Relaxed structures from a DFT study of these cases:
- C on Si's site with added F near the interface of SiO2 on the polar faces of 4H-SiC
- C on Si's site near the interface of SiO2 on the polar faces of 4H-SiC

They can include metastable forms and reference structures, such as a clean host or a free molecule. Learned potentials proposed many of the starting structures, and made any amorphous part.

A periodic cell (C92FH8O63Si119, charge +2, net moment 1 μB), relaxed in r2SCAN:
283
Lattice="11.0972 0 0 -0.4268 11.089 0 -0.8096 0.6209 25.9901" pbc="T T T"
C 4.045 4.633 0.508
C 4.913 1.629 0.64
C 3.154 7.62 0.624
C 10.835 0.112 0.746
C 7.943 1.038 0.726
C 0.954 5.299 0.725
C 6.138 6.86 0.692
C 8.259 9.024 0.69
C 1.869 2.381 0.755
C 9.995 3.05 0.779
C 7.016 3.888 0.778
C 9.166 6.065 0.809
C 0.167 8.285 0.798
C 5.284 9.81 0.775
C 2.299 10.553 0.751
Si 3.611 2.895 1.219
Si 2.736 5.851 1.159
Si 7.015 10.316 1.247
Si 6.576 2.17 1.33
Si 5.721 5.129 1.283
Si 7.831 7.32 1.328
Si 4.859 8.08 1.32
Si 1.879 8.811 1.33
Si 9.966 9.502 1.347
Si 4.014 11.037 1.345
Si 1.442 0.657 1.36
Si 0.586 3.576 1.371
Si 8.723 4.316 1.379
Si -0.243 6.582 1.424
Si 9.618 1.362 1.473
C 2.727 5.841 3.137
C 6.576 2.146 3.226
C 3.605 2.893 3.159
C 5.712 5.111 3.199
C 7.848 7.318 3.219
C 4.859 8.066 3.217
C 1.884 8.794 3.236
C 9.982 9.53 3.236
C 7.013 10.305 3.183
C 4.015 11.027 3.234
C 1.453 0.665 3.252
C 9.587 1.387 3.316
C 0.602 3.608 3.266
C 8.72 4.357 3.268
C -0.249 6.572 3.293
Si 6.151 0.423 3.841
Si 3.17 1.173 3.84
Si 5.295 3.382 3.828
Si 2.328 4.117 3.809
Si 7.422 5.597 3.842
Si 4.427 6.337 3.817
Si 9.545 7.822 3.835
Si 6.57 8.567 3.825
Si 0.195 1.89 3.904
Si 8.28 2.626 3.865
Si 10.431 4.84 3.886
Si 1.468 7.065 3.851
Si 3.587 9.299 3.854
Si 0.601 10.024 3.857
Si 8.704 10.754 3.869
C 6.149 0.407 5.742
C 5.308 3.376 5.74
C 2.34 4.11 5.733
C 4.425 6.336 5.736
C 9.523 7.86 5.717
C 3.176 1.163 5.755
C 0.191 1.89 5.79
C 8.281 2.619 5.751
C 10.435 4.852 5.806
C 7.434 5.603 5.759
C 1.433 7.058 5.799
C 6.567 8.556 5.753
C 3.584 9.288 5.761
C 0.605 10.023 5.763
C 8.698 10.767 5.759
Si 5.717 5.107 6.35
Si -0.342 6.626 6.286
Si 1.478 0.656 6.387
Si 9.567 1.396 6.368
Si 6.573 2.124 6.361
Si 3.616 2.877 6.378
Si 0.658 3.606 6.381
Si 8.714 4.349 6.353
Si 2.736 5.819 6.377
Si 7.851 7.335 6.354
Si 4.86 8.055 6.372
Si 1.885 8.79 6.38
Si 9.986 9.568 6.36
Si 6.995 10.28 6.375
Si 4.022 11.011 6.38
C 9.582 1.369 8.246
C 6.573 2.094 8.249
C 8.706 4.113 8.185
C 5.758 5.11 8.24
C 10.329 6.88 8.201
C 1.5 0.602 8.283
C 3.648 2.854 8.29
C 0.738 3.477 8.267
C 2.788 5.801 8.293
C 7.897 7.322 8.313
C 4.881 8.044 8.276
C 1.889 8.744 8.277
C 9.981 9.59 8.258
C 6.99 10.284 8.274
C 4.028 10.989 8.284
F -0.115 5.659 8.714
Si 6.983 3.821 8.833
Si 7.878 0.922 8.915
Si 4.895 1.614 8.946
Si 1.977 2.279 8.935
Si 10.096 3.048 8.858
Si 4.102 4.565 8.936
C 9.051 6.703 8.938
Si 6.148 6.823 8.932
Si 3.185 7.535 8.948
Si 0.167 8.438 8.923
Si 8.29 9.148 8.93
Si 5.298 9.77 8.932
Si 2.341 10.48 8.925
Si -0.653 11.285 8.907
Si 1.385 4.985 9.095
C 9.142 6.237 10.386
C 10.084 3.109 10.703
C 6.989 3.854 10.672
C 7.891 0.936 10.82
C 1.939 2.38 10.842
C 4.066 4.594 10.841
C 6.154 6.833 10.804
C 3.198 7.553 10.846
C 0.205 8.309 10.774
C 8.296 9.084 10.796
C 5.317 9.782 10.833
C 2.341 10.509 10.81
C -0.653 11.283 10.794
C 4.898 1.64 10.871
C 1.136 5.288 10.892
Si 8.744 4.391 10.981
Si -0.224 6.561 11.327
Si 1.49 0.658 11.434
Si 5.789 5.089 11.413
Si 7.857 7.341 11.366
Si 1.916 8.798 11.443
Si 10.018 9.563 11.414
Si 9.599 1.435 11.458
Si 6.617 2.17 11.454
Si 3.627 2.883 11.53
Si 0.634 3.578 11.513
Si 2.824 5.834 11.53
Si 4.903 8.069 11.495
Si 7.017 10.307 11.458
Si 4.034 10.995 11.5
C 8.774 4.431 12.722
C -0.277 6.546 13.224
C 7.923 7.29 13.244
C 1.49 0.678 13.282
C 5.835 5.092 13.279
C 1.888 8.799 13.306
C 10.031 9.577 13.265
C 7.032 10.3 13.334
C 9.599 1.475 13.419
C 6.641 2.199 13.372
C 0.583 3.623 13.432
C 2.815 5.862 13.41
C 4.934 8.064 13.422
C 4.034 10.986 13.412
C 3.605 2.921 13.483
Si 8.378 2.925 13.807
Si 10.215 4.814 13.807
Si 7.657 5.464 13.763
Si 9.613 7.83 13.825
Si 1.428 7.074 13.896
Si 0.632 10.051 13.91
Si 8.738 10.796 13.941
Si 6.184 0.448 13.981
Si 3.178 1.148 13.99
Si 0.239 1.874 14.021
Si 5.372 3.424 13.987
Si 4.586 6.311 13.967
Si 6.678 8.546 13.964
Si 2.269 4.192 14.084
Si 3.57 9.223 14.061
C 8.739 4.429 15.07
H 1.181 7.116 15.334
O 9.563 7.94 15.451
O 0.677 10.212 15.55
O 6.063 0.459 15.586
O 2.965 1.023 15.613
O 5.546 3.638 15.609
O 4.848 6.177 15.58
O 7.025 8.552 15.581
O 8.758 10.518 15.562
O 0.438 1.655 15.67
O 1.996 4.463 15.686
O 3.324 8.939 15.661
Si 8.52 9.002 16.134
H 8.714 4.435 16.157
Si 1.54 0.542 16.254
Si 5.215 4.919 16.557
Si 2.407 5.129 17.125
O 2.443 6.746 17.068
Si 3.079 8.242 17.133
Si 6.236 0.753 17.161
H 10.43 1.775 17.159
O 7.471 1.781 17.306
O 3.894 4.574 17.414
O 6.301 5.279 17.682
O 8.79 8.944 17.694
O 4.902 1.461 17.759
O 4.545 8.174 17.789
O 6.09 10.395 17.845
O 1.234 11.503 17.846
O 10.021 1.509 17.993
O 2.082 9.099 18.071
O 1.513 4.582 18.35
Si 8.61 2.154 18.398
O 8.739 3.777 18.497
Si 5.591 9.062 18.634
O 8.97 6.478 18.688
Si 8.408 7.979 18.937
O 6.795 8.059 19.02
Si 1.48 10.318 18.962
Si 4.572 2.215 19.165
O 3.01 2.606 19.287
Si 5.911 5.036 19.285
O 5.509 3.482 19.428
Si 8.729 5.074 19.477
Si 1.896 3.698 19.676
O 0.062 10.019 19.656
O 8.132 1.465 19.783
H 4.86 5.934 19.751
O 4.872 9.554 19.978
O 0.547 2.979 20.212
O 7.263 5.226 20.151
O 2.515 10.653 20.179
O 4.977 1.155 20.306
O 9.049 8.588 20.273
O 9.835 4.864 20.626
Si 4.068 10.754 20.678
Si 10.083 9.7 20.82
O 2.439 4.656 20.894
Si 8.656 1.174 21.28
Si -0.506 3.595 21.296
O 9.238 10.991 21.306
O 9.518 2.48 21.726
O 1.043 6.707 21.755
O -0.242 9.038 22.083
O 7.346 0.937 22.224
Si 1.642 5.257 22.18
O 4.522 10.651 22.231
O 0.407 4.221 22.506
Si 0.18 7.644 22.752
Si 5.615 11.523 23.067
O 9.951 6.8 23.199
O 2.515 5.529 23.519
O 5.204 1.568 23.83
O 8.81 4.468 24.1
O 1.117 7.918 24.056
O 4.087 3.7 24.226
O 9.751 2.037 24.31
O 5.074 5.981 24.317
O 3.918 8.173 24.265
O 6.664 8.243 24.274
O 2.38 10.114 24.334
O 8.697 10.372 24.326
O 6.145 10.658 24.318
O -0.015 11.233 24.323
O 2.6 1.584 24.367
Si 9.577 5.882 24.462
Si 3.665 5.179 24.6
Si 4.056 2.201 24.737
Si 5.307 7.51 24.807
Si 2.424 8.556 24.754
Si 7.302 9.669 24.82
Si 1.483 11.314 24.89
Si 9.617 11.627 24.865
Si 8.78 3.125 25.031
O 7.429 2.142 25.322
O -0.111 5.658 25.289
O 8.543 6.773 25.355
H 0.976 3.017 25.649
H 6.24 4.503 25.673
H -0.655 8.85 25.692
H 4.44 10.438 25.672

A periodic cell (C92FH8O63Si119, charge +3), relaxed in r2SCAN:
283
Lattice="11.0972 0 0 -0.4268 11.089 0 -0.8096 0.6209 25.9901" pbc="T T T"
C 4.041 4.637 0.504
C 4.912 1.634 0.637
C 3.153 7.626 0.618
C 10.836 0.116 0.744
C 7.945 1.043 0.718
C 0.947 5.298 0.711
C 6.14 6.864 0.687
C 8.261 9.03 0.686
C 2.299 10.56 0.747
C 1.867 2.387 0.751
C 9.993 3.053 0.773
C 7.013 3.892 0.772
C 9.17 6.065 0.793
C 0.169 8.29 0.793
C 5.284 9.815 0.77
Si 3.608 2.901 1.216
Si 2.736 5.862 1.157
Si 7.011 10.323 1.243
Si 6.569 2.176 1.326
Si 5.716 5.136 1.28
Si 7.827 7.333 1.327
Si 4.857 8.087 1.316
Si 1.882 8.821 1.329
Si 9.963 9.511 1.347
Si 4.012 11.044 1.343
Si 1.441 0.663 1.359
Si 0.58 3.577 1.371
Si 8.718 4.317 1.374
Si -0.244 6.598 1.428
Si 9.616 1.368 1.473
C 2.725 5.845 3.133
C 1.453 0.67 3.249
C 6.578 2.149 3.224
C 3.604 2.897 3.156
C 5.711 5.114 3.195
C 7.851 7.321 3.215
C 4.859 8.07 3.213
C 1.884 8.8 3.233
C 9.984 9.534 3.234
C 7.015 10.309 3.179
C 4.016 11.031 3.232
C 9.588 1.392 3.318
C 0.601 3.612 3.263
C 8.721 4.362 3.262
C -0.249 6.577 3.29
Si 6.149 0.427 3.841
Si 3.17 1.177 3.841
Si 5.292 3.386 3.826
Si 2.329 4.122 3.809
Si 7.419 5.601 3.839
Si 4.427 6.342 3.816
Si 9.544 7.829 3.836
Si 6.568 8.572 3.823
Si 0.196 1.894 3.906
Si 8.278 2.634 3.861
Si 10.431 4.844 3.884
Si 1.47 7.072 3.852
Si 3.588 9.305 3.854
Si 0.603 10.03 3.858
Si 8.703 10.76 3.87
C 6.149 0.409 5.742
C 5.309 3.378 5.737
C 2.342 4.113 5.731
C 4.426 6.339 5.732
C 9.524 7.865 5.716
C 6.567 8.56 5.749
C 3.176 1.165 5.754
C 0.193 1.895 5.79
C 8.281 2.618 5.754
C 10.438 4.857 5.802
C 7.434 5.607 5.755
C 1.434 7.061 5.797
C 3.585 9.291 5.759
C 0.606 10.027 5.762
C 8.699 10.772 5.759
Si 8.72 4.364 6.347
Si 5.716 5.108 6.349
Si -0.34 6.633 6.285
Si 1.48 0.659 6.389
Si 9.573 1.402 6.369
Si 6.572 2.128 6.362
Si 3.616 2.878 6.38
Si 0.662 3.61 6.382
Si 2.738 5.821 6.379
Si 7.851 7.341 6.354
Si 4.86 8.058 6.373
Si 1.886 8.793 6.382
Si 9.989 9.573 6.362
Si 6.996 10.284 6.377
Si 4.021 11.013 6.382
C 9.576 1.377 8.246
C 6.575 2.09 8.248
C 8.705 4.104 8.175
C 5.759 5.109 8.236
C 10.329 6.88 8.195
C 1.5 0.603 8.284
C 3.649 2.854 8.29
C 0.742 3.479 8.268
C 2.793 5.801 8.292
C 7.895 7.32 8.307
C 4.881 8.044 8.274
C 1.888 8.744 8.276
C 9.978 9.596 8.257
C 6.99 10.284 8.273
C 4.028 10.99 8.284
F -0.099 5.665 8.702
Si 6.982 3.827 8.837
Si 7.877 0.92 8.922
Si 1.98 2.279 8.939
Si 10.11 3.061 8.867
Si 4.104 4.565 8.938
C 9.048 6.676 8.923
Si 6.148 6.824 8.931
Si 0.165 8.438 8.923
Si 8.289 9.143 8.929
Si 5.297 9.769 8.934
Si 2.341 10.479 8.929
Si -0.648 11.289 8.916
Si 4.891 1.614 8.954
Si 3.185 7.535 8.951
Si 1.392 4.986 9.1
C 9.143 6.221 10.38
C 10.084 3.106 10.71
C 6.992 3.848 10.672
C 7.893 0.93 10.822
C 1.94 2.378 10.844
C 4.066 4.59 10.841
C 6.154 6.828 10.801
C 3.198 7.55 10.846
C 0.203 8.305 10.773
C 8.298 9.074 10.793
C 5.316 9.778 10.833
C 2.341 10.506 10.811
C -0.653 11.28 10.796
C 4.898 1.637 10.873
C 1.138 5.285 10.894
Si 8.742 4.386 10.993
Si -0.223 6.555 11.33
Si 1.492 0.655 11.44
Si 5.787 5.086 11.416
Si 7.854 7.332 11.368
Si 1.916 8.793 11.446
Si 10.017 9.558 11.418
Si 9.598 1.43 11.468
Si 6.616 2.163 11.462
Si 3.627 2.88 11.537
Si 0.638 3.575 11.521
Si 2.825 5.831 11.535
Si 4.901 8.065 11.498
Si 7.014 10.299 11.462
Si 4.033 10.991 11.505
C 8.776 4.421 12.73
C -0.277 6.54 13.224
C 7.925 7.281 13.242
C 1.491 0.673 13.284
C 5.837 5.085 13.279
C 1.888 8.793 13.307
C 10.031 9.571 13.265
C 7.033 10.292 13.333
C 9.6 1.469 13.422
C 6.643 2.193 13.375
C 0.585 3.618 13.435
C 2.816 5.857 13.413
C 4.935 8.058 13.421
C 4.034 10.98 13.413
C 3.605 2.916 13.485
Si 8.378 2.918 13.819
Si 10.217 4.808 13.815
Si 7.655 5.457 13.771
Si 9.614 7.824 13.828
Si 1.428 7.069 13.9
Si 0.632 10.046 13.915
Si 8.738 10.79 13.946
Si 6.183 0.441 13.987
Si 3.179 1.142 13.995
Si 0.24 1.869 14.028
Si 5.372 3.419 13.994
Si 4.586 6.305 13.972
Si 6.677 8.539 13.967
Si 2.269 4.187 14.092
Si 3.569 9.217 14.065
C 8.739 4.425 15.077
H 1.178 7.11 15.337
O 9.563 7.934 15.452
O 6.063 0.451 15.589
O 2.966 1.016 15.615
O 5.549 3.634 15.611
O 4.854 6.17 15.581
O 7.027 8.544 15.581
O 0.676 10.208 15.551
O 8.757 10.511 15.564
O 0.441 1.651 15.672
O 1.992 4.458 15.689
O 3.322 8.931 15.662
Si 8.521 8.995 16.14
H 8.715 4.434 16.164
Si 1.541 0.537 16.26
Si 5.217 4.914 16.563
Si 2.406 5.125 17.131
O 2.442 6.74 17.064
Si 3.079 8.236 17.138
Si 6.239 0.747 17.166
H 10.443 1.784 17.18
O 7.476 1.774 17.3
O 3.893 4.567 17.413
O 6.302 5.274 17.687
O 8.79 8.941 17.697
O 4.906 1.459 17.76
O 4.546 8.168 17.788
O 6.091 10.388 17.847
O 1.236 11.501 17.85
O 10.022 1.503 18.002
O 2.082 9.096 18.072
Si 8.61 2.152 18.396
O 1.513 4.576 18.354
O 8.741 3.776 18.489
Si 5.591 9.055 18.637
O 8.972 6.475 18.685
Si 8.408 7.974 18.941
O 6.795 8.052 19.022
Si 1.48 10.314 18.964
Si 4.576 2.211 19.168
O 3.013 2.599 19.291
Si 5.914 5.032 19.291
O 5.51 3.478 19.434
Si 8.732 5.07 19.472
Si 1.898 3.69 19.679
O 0.058 10.017 19.653
O 8.125 1.471 19.783
H 4.863 5.932 19.757
O 4.87 9.545 19.98
O 0.551 2.97 20.22
O 7.269 5.22 20.153
O 2.513 10.648 20.182
O 4.98 1.148 20.307
O 9.048 8.584 20.277
O 9.84 4.86 20.621
Si 4.066 10.748 20.675
Si 10.078 9.702 20.815
O 2.439 4.652 20.899
Si 8.654 1.176 21.276
Si -0.507 3.591 21.294
O 9.233 10.992 21.304
O 9.515 2.479 21.731
O 1.045 6.71 21.753
O -0.243 9.048 22.083
O 7.346 0.938 22.228
Si 1.637 5.256 22.175
O 4.519 10.646 22.232
O 0.399 4.226 22.509
Si 0.181 7.653 22.741
Si 5.612 11.521 23.058
O 9.949 6.808 23.191
O 2.506 5.53 23.523
O 5.203 1.563 23.832
O 8.8 4.476 24.1
O 1.113 7.924 24.053
O 4.097 3.706 24.227
O 9.743 2.04 24.31
O 5.074 5.986 24.316
O 3.92 8.18 24.262
O 6.673 8.239 24.276
O 2.383 10.122 24.332
O 8.698 10.372 24.326
O 6.142 10.658 24.317
O -0.017 11.238 24.322
O 2.595 1.596 24.367
Si 9.572 5.886 24.442
Si 3.664 5.183 24.59
Si 4.056 2.205 24.728
Si 2.423 8.562 24.742
Si 5.306 7.515 24.797
Si 7.301 9.673 24.812
Si 1.483 11.321 24.881
Si 9.616 11.63 24.857
Si 8.773 3.128 25.024
O 7.419 2.148 25.322
O -0.121 5.684 25.291
O 8.551 6.783 25.357
H 0.974 3.022 25.645
H 6.233 4.508 25.666
H -0.655 8.854 25.687
H 4.44 10.444 25.666

A periodic cell (C92FH8O63Si119, charge +4, net moment 1 μB), relaxed in r2SCAN:
283
Lattice="11.0972 0 0 -0.4268 11.089 0 -0.8096 0.6209 25.9901" pbc="T T T"
C 4.041 4.634 0.498
C 4.909 1.633 0.636
C 3.148 7.622 0.612
C 10.829 0.117 0.74
C 7.938 1.041 0.717
C 1.864 2.384 0.749
C 0.949 5.3 0.713
C 6.134 6.863 0.682
C 8.256 9.025 0.681
C 2.293 10.556 0.741
C 9.989 3.052 0.774
C 7.011 3.889 0.773
C 9.161 6.067 0.802
C 0.161 8.287 0.789
C 5.277 9.813 0.763
Si 2.733 5.852 1.135
Si 3.607 2.898 1.204
Si 7.009 10.321 1.221
Si 1.436 0.66 1.345
Si 6.571 2.173 1.321
Si 5.715 5.132 1.266
Si 7.825 7.322 1.31
Si 4.852 8.081 1.297
Si 1.875 8.814 1.309
Si 9.96 9.506 1.329
Si 4.008 11.04 1.329
Si 0.58 3.579 1.356
Si 8.717 4.316 1.365
Si -0.247 6.584 1.407
Si 9.611 1.366 1.465
C 2.724 5.839 3.125
C 1.446 0.668 3.246
C 6.574 2.15 3.228
C 3.598 2.895 3.154
C 5.707 5.111 3.192
C 7.841 7.32 3.213
C 4.848 8.067 3.202
C 1.878 8.798 3.224
C 9.977 9.534 3.226
C 7.006 10.312 3.166
C 4.008 11.029 3.226
C 9.577 1.394 3.319
C 0.596 3.609 3.262
C 8.714 4.359 3.265
C -0.251 6.572 3.288
Si 6.143 0.426 3.822
Si 3.164 1.174 3.824
Si 5.288 3.383 3.814
Si 2.322 4.118 3.793
Si 7.414 5.595 3.823
Si 4.423 6.337 3.796
Si 1.472 7.067 3.819
Si 9.543 7.826 3.805
Si 6.555 8.577 3.784
Si 3.58 9.302 3.832
Si 0.596 10.026 3.837
Si 8.695 10.757 3.85
Si 0.188 1.891 3.892
Si 8.275 2.634 3.87
Si 10.421 4.837 3.868
C 6.139 0.411 5.732
C 3.168 1.161 5.75
C 5.3 3.375 5.737
C 2.332 4.108 5.731
C 4.422 6.333 5.729
C 9.524 7.86 5.703
C 6.54 8.577 5.715
C 0.184 1.891 5.79
C 8.278 2.642 5.783
C 10.426 4.85 5.81
C 7.426 5.61 5.757
C 1.446 7.059 5.777
C 3.575 9.288 5.752
C 0.598 10.023 5.757
C 8.687 10.768 5.751
Si -0.314 6.622 6.208
Si 6.562 2.122 6.346
Si 5.709 5.102 6.333
Si 7.822 7.365 6.251
Si 4.847 8.055 6.347
Si 9.979 9.573 6.334
Si 1.472 0.656 6.372
Si 9.56 1.396 6.354
Si 3.608 2.873 6.364
Si 0.65 3.608 6.368
Si 8.704 4.368 6.38
Si 2.736 5.814 6.358
Si 1.879 8.789 6.358
Si 6.981 10.287 6.352
Si 4.013 11.009 6.361
C 10.315 6.916 8.115
C 9.57 1.353 8.24
C 6.553 2.066 8.242
C 5.756 5.086 8.241
C 7.854 7.395 8.213
C 1.488 0.601 8.281
C 3.635 2.844 8.289
C 0.712 3.494 8.274
C 8.723 4.233 8.311
C 2.789 5.79 8.294
C 4.873 8.031 8.27
C 1.872 8.728 8.276
C 9.97 9.595 8.255
C 6.976 10.282 8.266
C 4.012 10.971 8.279
C 8.982 6.607 8.588
Si 6.938 3.762 8.831
F -0.065 5.806 8.832
Si 7.864 0.903 8.898
Si 4.874 1.591 8.936
Si 1.964 2.279 8.928
Si 10.092 3 8.855
Si 4.096 4.55 8.924
Si 6.156 6.806 8.879
Si 3.182 7.522 8.931
Si 0.144 8.433 8.883
Si 8.274 9.135 8.87
Si 5.288 9.758 8.914
Si 2.327 10.47 8.91
Si -0.661 11.278 8.896
Si 1.376 4.988 9.079
C 8.811 5.371 9.312
C 10.089 3.045 10.706
C 6.956 3.773 10.677
C 7.89 0.903 10.815
C 1.935 2.36 10.842
C 4.076 4.568 10.842
C 6.188 6.794 10.784
C 3.207 7.525 10.849
C 0.177 8.246 10.765
C 8.311 9.037 10.774
C 5.312 9.762 10.831
C 2.33 10.483 10.805
C -0.652 11.24 10.791
C 4.877 1.604 10.87
Si 8.715 4.282 10.924
C 1.165 5.241 10.923
Si 1.486 0.639 11.434
Si 5.8 5.041 11.416
Si 10.021 9.541 11.425
Si 9.603 1.388 11.456
Si 6.588 2.116 11.456
Si 3.623 2.856 11.537
Si 0.63 3.529 11.53
Si 7.651 7.533 11.54
Si 4.891 8.069 11.508
Si 1.946 8.79 11.454
Si 6.994 10.307 11.466
Si 4.022 10.976 11.505
Si 2.879 5.805 11.557
Si 0.116 6.602 11.556
C 8.803 4.521 12.659
C 1.492 0.67 13.28
C 5.845 5.085 13.273
C -0.245 6.551 13.33
C 7.922 7.306 13.31
C 1.896 8.795 13.314
C 10.034 9.572 13.271
C 7.031 10.299 13.342
C 9.601 1.472 13.409
C 6.643 2.194 13.363
C 0.586 3.611 13.438
C 2.836 5.854 13.436
C 4.941 8.061 13.435
C 4.037 10.981 13.417
C 3.607 2.913 13.492
Si 8.379 2.92 13.756
Si 10.227 4.793 13.808
Si 7.652 5.457 13.752
Si 9.626 7.857 13.879
Si 0.638 10.056 13.923
Si 6.182 0.454 14
Si 3.178 1.139 14.004
Si 0.243 1.862 14.034
Si 5.377 3.417 13.998
Si 4.61 6.301 13.991
Si 1.504 7.091 13.979
Si 6.65 8.586 14.036
Si 8.737 10.802 13.957
Si 2.272 4.177 14.109
Si 3.577 9.232 14.084
C 8.735 4.409 15.016
H 1.216 7.142 15.408
O 9.557 7.955 15.491
O 6.065 0.451 15.595
O 2.964 1.003 15.619
O 5.575 3.639 15.606
O 4.892 6.173 15.589
O 7.023 8.574 15.629
O 0.673 10.204 15.553
O 8.761 10.525 15.569
O 0.448 1.649 15.67
O 1.97 4.474 15.693
O 3.321 8.92 15.666
H 8.695 4.366 16.103
Si 8.523 9.028 16.189
Si 1.539 0.533 16.277
Si 5.233 4.907 16.578
Si 2.409 5.119 17.147
O 2.461 6.736 17.068
Si 6.25 0.752 17.181
Si 3.087 8.237 17.164
O 7.492 1.772 17.292
H 10.501 1.88 17.264
O 3.894 4.548 17.39
O 6.31 5.273 17.698
O 8.802 8.968 17.736
O 4.916 1.464 17.762
O 4.56 8.177 17.789
O 6.105 10.387 17.846
O 1.233 11.495 17.86
O 10.029 1.505 18.013
O 2.078 9.097 18.074
Si 8.614 2.158 18.405
O 1.514 4.57 18.36
O 8.747 3.783 18.469
O 8.977 6.482 18.68
Si 5.601 9.061 18.652
Si 8.415 7.975 18.97
O 6.802 8.053 19.025
Si 1.474 10.308 18.986
Si 4.579 2.21 19.178
O 3.018 2.603 19.282
Si 5.928 5.029 19.311
O 5.517 3.477 19.433
Si 8.749 5.072 19.468
Si 1.902 3.685 19.694
O 0.05 10.008 19.658
O 8.116 1.472 19.78
H 4.873 5.93 19.767
O 4.87 9.551 19.983
O 0.558 2.958 20.222
O 7.289 5.217 20.156
O 2.512 10.642 20.192
O 4.977 1.144 20.31
O 9.049 8.575 20.307
O 9.864 4.857 20.602
Si 4.065 10.747 20.692
Si 10.079 9.702 20.837
O 2.443 4.655 20.898
Si 8.648 1.178 21.28
Si -0.499 3.587 21.297
O 9.23 10.996 21.299
O 9.509 2.485 21.719
O 1.04 6.71 21.749
O -0.235 9.051 22.096
O 7.341 0.937 22.224
Si 1.638 5.261 22.178
O 4.521 10.643 22.241
O 0.406 4.221 22.506
Si 0.178 7.646 22.748
Si 5.614 11.523 23.069
O 9.946 6.804 23.191
O 2.511 5.536 23.518
O 5.202 1.566 23.83
O 8.797 4.474 24.096
O 1.111 7.911 24.057
O 4.089 3.703 24.219
O 9.741 2.042 24.302
O 5.075 5.982 24.312
O 3.918 8.177 24.256
O 6.666 8.242 24.264
O 2.375 10.116 24.323
O 8.697 10.371 24.32
O 6.145 10.662 24.324
O -0.021 11.24 24.315
O 2.594 1.591 24.362
Si 9.57 5.884 24.451
Si 3.665 5.181 24.586
Si 4.053 2.205 24.727
Si 2.421 8.557 24.738
Si 5.306 7.513 24.79
Si 7.303 9.667 24.808
Si 1.479 11.318 24.873
Si 9.612 11.632 24.852
Si 8.771 3.129 25.02
O 7.42 2.149 25.319
O -0.119 5.649 25.282
O 8.545 6.781 25.352
H 0.971 3.02 25.642
H 6.235 4.502 25.667
H -0.662 8.849 25.683
H 4.429 10.441 25.66
